optB88-vdW//rev-vdW-DF2 gives the reaction Ru(cymene)(tmm)* → Ru(CH2C(CH)CH2)(cymene)* + H* on Ru(0001) precovered with 3.8 NH per nm² (1.59 nm² cell, cymene: p-cymene, tmm: trimethylenemethane) (remark: the same calculation in rev-vdW-DF2 missed its lab check on clean surfaces' barriers; any barrier to entering the layer is left out) a saddle-point energy with respect to the gaseous reactant of -0.45 eV.

LAK on r²SCAN geometries predicts that an O atom (bonded to 2 Ga; 2.53 Å from the defect) at an O vacancy (charge 0; the missing O was bonded to 3 Ga; nearest metals Ga at 1.6 Å, Ga at 1.6 Å, Ga at 2.9 Å, Zn at 3.7 Å and Ga at 3.7 Å) in amorphous Ga-Zn oxide (Ga:Zn = 5:1) (remark: such values missed their lab check; a learned potential made the glass) has a ¹⁷O quadrupolar coupling constant C_Q of -4.57 MHz.